(100) BaNi$_{2}$AsP surface (I4mm, #107), 5.9 Å film by PBEsol → surface formation energy 0.96 J m-2
WZrSi2, (010) film, about 10 Å thick (on the ordered crystal's own axes), with Hf for the outermost Zr by r²SCAN → E$_{vac}$ − E$_{F}$ 3.65 eV
(110) zinc-blende copper monoiodide surface, 6.3 Å film by PBEsol → ionization energy 4.83 eV [experimental value: CuI (F-43m): ionisation energy = 6 eV (photoemission threshold)]
SnSi$_{5}$C$_{6}$ (P3m1, #156), neutral missing Si atom (site 2 of 5), 48-atom cell by PBEsol → average outward displacement of the defect's nearest neighbors 0.259 Å, maximum host-atom displacement 0.307 Å
B2NP (P3m1), neutral P-on-N antisite, 36-atom cell, from the pure elements by PBEsol → defect formation enthalpy ΔH$_{f}$ 0.37 eV
(11$\bar{2}$0) La$_{2}$CoNi surface (R3m, #160), 8.1 Å film by PBE (remark: doubtful: the cell's symmetry or starting geometry may have kept it from a lower structure) → average distance from each atom to its closest neighbor 2.396 Å, z$_{max}$ − z$_{min}$ of the slab's atomic positions 6.313 Å, shortest nearest-neighbor distance 2.206 Å
(110) Ba$_{2}$AgSb surface (Fm$\bar{3}$m, #225), 5.9 Å film by PBE+D3(BJ) → ionization energy 2.06 eV
PbGeSTe (R3m) by r²SCAN → lattice parameter a 4.195 Å, lattice parameter c 21.91 Å
ordered Zr$_{0.5}$Ti$_{0.5}$O$_{2}$ (C2/m, #12) by SevenNet-l3i5 (machine-learned potential) → cell volume per atom 13.6 Å³/atom
ordered Ba$_{3}$Si$_{0.5}$Ge$_{0.5}$I$_{2}$ (Fdd2, #43) by PBE (remark: doubtful: the gap is so narrow that the bands may be inverted) → electron effective mass m* 0.42 m_e
YFe$_{2}$Si$_{2}$ (I4/mmm, #139) by PBE → electronic DOS in a window of about ±0.2 eV centered on the Fermi energy 0.884 states/eV per atom
ordered GaP$_{0.8}$As$_{0.2}$ (I$\bar{4}$, #82) by PET-OMat-S+D3(BJ) (machine-learned potential) → bulk elastic modulus 78 GPa
Fe3CoPdNi (P4mm) by PBEsol → electronic DOS in a window of about ±0.4 eV centered on the Fermi energy 0.947 states/eV per atom, spin polarization near E$_{F}$ -56.62 %, largest atomic spin magnetic moment 2.880 μ_B
PbSi2 (P-6m2) by PBE → cell volume per atom 26.9 Å³/atom
ZrGeO4, (001) film, about 10 Å thick by PBEsol → E$_{vac}$ − E$_{CBM}$ 3.66 eV
CoNiCu (Imm2), (010) surface, 5.4 Å film by PBEsol → electronic DOS in a window of about ±0.2 eV centered on the Fermi energy 1.362 states/eV per atom, spin polarization near E$_{F}$ -75.34 %, largest atomic spin magnetic moment 1.890 μ_B
Ge3N4 (P31c), neutral N vacancy (site 2 of 4), 28-atom cell, Ge-rich by SevenNet-l3i5+D3(BJ) (machine-learned potential) → defect formation enthalpy ΔH$_{f}$ 1.64 eV
barium zirconium oxide (Cmmm, #65), neutral missing Ba atom, under +0.8% of biaxial strain in the (110) plane, 30-atom cell by PBE (remark: doubtful: the moment doesn't fit the electron count, so bands are partly filled on this k-mesh) → computed max. energy gap near E$_{F}$ 3.285 eV, computed energy gap between occupied and unoccupied states 0.000 eV [experimental value: undoped BaZrO3 (cubic perovskite, Pm-3m): band gap = 5.3 eV]
Ga3Al2As3Sb2 (R3m) by PBEsol → ΔH$_{f}$ -0.22 eV atom⁻¹
Co$_{3}$AlFe$_{2}$ (P$\bar{3}$m1, #164) by PBE → density 7.549 g/cm3, average distance from each atom to its closest neighbor 2.453 Å, lattice parameter a 4.022 Å, lattice parameter c 4.954 Å, average distance from Al to its 8 nearest neighbors 2.479 Å, average distance from Fe to its 8 nearest neighbors 2.463 Å
(110) MoGeSi surface (I4mm, #107), 4.6 Å film by PBEsol → E$_{vac}$ − E$_{F}$ 4.31 eV
YScAl4N6 (Pm) by HSE06 → computed bandgap energy 2.47 eV
NbW$_{2}$Mo$_{2}$ (I4mm, #107) by r²SCAN → electronic DOS in a window of about ±0.4 eV centered on the Fermi energy 0.409 states/eV per atom
Ti4Si3Ge (Fmmm) by r²SCAN → electronic DOS in a window of about ±0.4 eV centered on the Fermi energy 0.561 states/eV per atom
ordered In$_{0.75}$Ga$_{0.25}$Sb (Amm2, #38) by PBE+D3(BJ) → cell volume per atom 33.8 Å³/atom
InNbO4 (P2/c), neutral In-on-Nb antisite, 24-atom cell by r²SCAN → average outward displacement of the defect's nearest neighbors 0.132 Å, maximum host-atom displacement 0.180 Å
NbWS$_{4}$, neutral missing Nb atom in a sheet, 36-atom cell, from the pure elements by PBEsol (remark: doubtful: it includes the strain energy of another functional's geometry) → defect formation enthalpy ΔH$_{f}$ 7.00 eV
Cs$_{3}$P$_{2}$Br$_{4}$Cl$_{5}$ (P1, #1) by PBEsol → ΔH$_{f}$ -1.25 eV atom⁻¹
(0001) NaBi$_{3}$ surface (P6$_{3}$/mmc, #194), 11.2 Å film by AM05 → surface formation energy 0.32 J m-2
W$_{2}$MoCrN$_{4}$ (Cm, #8) by PBEsol → electronic DOS in a window of about ±0.2 eV centered on the Fermi energy 0.601 states/eV per atom, spin polarization near E$_{F}$ 16.16 %, largest atomic spin magnetic moment 1.078 μ_B
InGaSSe (R3m) by PBE+D3(BJ) → electron effective mass m* 0.12 m_e
alpha-PbO (P4/nmm), sheet, 2 layers by rev-vdW-DF2 → E$_{vac}$ − E$_{CBM}$ 2.48 eV